Computed values

Within rev-vdW-DF2, the reaction Rh(CH2CHCH2)(CO)2* + O* → Rh(CO)2* + CH2CH(CH2)O* on the Rh(100) surface (remark: this method missed its lab check; the saddle is only one stage's, and another may be higher; a much lower path may exist; DFT didn't follow the whole path) is found to have an E_a relative to separately adsorbed reactants of 1.28 eV.